Task: estimate the HSE06 result for the (100) facet of HfPt7 in #139 (film thickness 5.9 Å) (remark: doubtful: it includes the strain energy of another functional's geometry).
Answer: surface formation energy 2.2 J m⁻²

Q: What does MACE-MPA-0 (machine-learned potential) give for the (11-20) surface of Sc2GeTe in P63/mmc (4.0 Å film) (remark: doubtful)?
A: The surface formation energy is 0.8 J m⁻².

Task: estimate the PBEsol result for the (110) surface of Rb2TcCl2I4 in C2/m (6.1 Å film).
Answer: surface formation energy 0.1 J m⁻²

Q: What does EAM (force field) give for the (110) facet of Fe2Co2Ni in #107 (film thickness 6.9 Å)?
A: The surface formation energy is 1.8 J m⁻².

Task: estimate the SevenNet-l3i5 (machine-learned potential) result for the (001) facet of Sr2Au in #58 (film thickness 4.5 Å).
Answer: surface formation energy 0.3 J m⁻²

Q: What does PET-OMat-S (machine-learned potential) give for the (10-10) surface of LaScNi2Ga2 in P-3m1 (7.4 Å film) (remark: doubtful: the cells may differ in a second way, such as a distortion that only some of them made, so their differences needn't come from the stated change)?
A: The surface formation energy is 1.0 J m⁻².

Q: What does r2SCAN give for the (001) facet of SrMgGe3 in #63 (film thickness 4.0 Å) (remark: doubtful: it includes the strain energy of another functional's geometry)?
A: The surface formation energy is 0.7 J m⁻².

Task: estimate the HSE06 result for the (101) surface of BaAlSiF in P4/nmm (11.5 Å film) (remark: doubtful: it includes the strain energy of another functional's geometry).
Answer: surface formation energy 0.6 J m⁻²

Q: What does HSE12 give for the (101) facet of Pt2Ag3 in #139 (film thickness 8.3 Å) (remark: doubtful: it includes the strain energy of another functional's geometry)?
A: The surface formation energy is 1.1 J m⁻².

Q: What does LDA give for the (11-20) facet of Hf2CSi in #194 (film thickness 6.5 Å) (remark: doubtful: it includes the strain energy of another functional's geometry)?
A: The surface formation energy is 2.6 J m⁻².

Task: estimate the HSE06 result for the (100) facet of BaAg2BiAs in #129 (film thickness 9.4 Å) (remark: doubtful: it includes the strain energy of another functional's geometry).
Answer: surface formation energy 0.6 J m⁻²

Q: What does PET-OMat-S (machine-learned potential) give for the (010) surface of Co2Pt4CuAl in Cm (4.1 Å film)?
A: The surface formation energy is 1.8 J m⁻².

Task: estimate the r2SCAN result for the (100) facet of Ag2CdGeS4 in #121 (film thickness 8.4 Å).
Answer: surface formation energy 0.8 J m⁻²

Task: estimate the HISS+SOC result for the (001) surface of Sc2As in P4/nmm (14.8 Å film) (remark: doubtful: it includes the strain energy of another functional's geometry).
Answer: surface formation energy 1.2 J m⁻²

Q: What does r2SCAN give for the (10-10) facet of BaCaF2 in #166 (film thickness 6.3 Å)?
A: The surface formation energy is 0.6 J m⁻².

Q: What does r²SCAN+D3(BJ)-ATM give for the (110) facet of Rh2ZnGe in #123 (film thickness 6.4 Å)?
A: The surface formation energy is 1.5 J m⁻².

Task: estimate the MACE-MPA-0 (machine-learned potential) result for the (010) surface of Bi2InS4I in C2/m (5.9 Å film).
Answer: surface formation energy 0.4 J m⁻²

Q: What does PET-MAD-S 1.6 (machine-learned potential) give for the (100) surface of TaNb2Ge2 in P4/mbm (10.2 Å film)?
A: The surface formation energy is 2.3 J m⁻².

Q: What does PBEsol give for the (001) facet of marrite (AgPbAsS3) (film thickness 3.6 Å)?
A: The surface formation energy is 0.2 J m⁻².

Task: estimate the PBEsol result for the (10-10) facet of Sc3PtZn3Si2 in #189 (film thickness 16.9 Å).
Answer: surface formation energy 1.7 J m⁻²

Task: estimate the PBEsol result for the (110) surface of CaPdBi in F-43m (9.5 Å film).
Answer: surface formation energy 0.8 J m⁻²

Q: What does MACE-MPA-0 (machine-learned potential) give for the (11-20) surface of IrCo4Ni3 in P3m1 (6.3 Å film)?
A: The surface formation energy is 2.5 J m⁻².

Q: What does PBEsol give for the (100) facet of Nb4Au in #12 (film thickness 13.4 Å)?
A: The surface formation energy is 3.3 J m⁻².

Q: What does rVV10 give for the (111) facet of L12 ScRh3 (film thickness 4.5 Å) (remark: doubtful: it includes the strain energy of another functional's geometry)?
A: The surface formation energy is 2.1 J m⁻².

Q: What does r²SCAN+rVV10 give for the (101) facet of SrNi4Ga2 in #140 (film thickness 5.2 Å)?
A: The surface formation energy is 1.4 J m⁻².

Q: What does optB88-vdW give for the (110) facet of MgHfNi2Bi2 in #122 (film thickness 4.4 Å) (remark: doubtful: it includes the strain energy of another functional's geometry)?
A: The surface formation energy is 1.2 J m⁻².

Q: What does rev-vdW-DF2 give for the (11-20) facet of Sc2InS in #160 (film thickness 7.0 Å) (remark: doubtful: it includes the strain energy of another functional's geometry)?
A: The surface formation energy is 1.2 J m⁻².

Task: estimate the LDA result for the (11-20) facet of MgCdTe2 in #160 (film thickness 9.2 Å) (remark: doubtful: it includes the strain energy of another functional's geometry).
Answer: surface formation energy 0.4 J m⁻²

Task: estimate the HSEsol result for the (100) surface of Rb2CaCl2I2 in I4/mmm (10.6 Å film) (remark: doubtful: it includes the strain energy of another functional's geometry).
Answer: surface formation energy 0.2 J m⁻²

Task: estimate the rVV10 result for the (101) facet of BaCaGa in #129 (film thickness 17.2 Å) (remark: doubtful: it includes the strain energy of another functional's geometry).
Answer: surface formation energy 0.6 J m⁻²

Task: estimate the PET-MAD-S 1.6 (machine-learned potential) result for the (001) surface of HfPtPd2 in Cmcm (6.9 Å film).
Answer: surface formation energy 1.9 J m⁻²

Task: estimate the PET-OMAD-S (machine-learned potential) result for the (110) facet of In2GeSTe2 in #107 (film thickness 5.9 Å).
Answer: surface formation energy 0.2 J m⁻²